| Compound | Space group | System | Method | Remark | Average electron speed at the Fermi level [10⁵ m/s] |
|---|---|---|---|---|---|
| AuGa$_{2}$Zr | P4/mmm | - | TM | doubtful | 6.445 |
| AlGa$_{2}$Ge | P4/mmm | - | rVV10 | doubtful | 11.30 |
| CuSi | Immm | under 7.5 GPa pressure | DFT-r2SCAN | doubtful | 8.458 |
| AsSbSr | P3m1 | using the BaSbAs cell parameters | DFT-HSE06 | doubtful | 5.039 |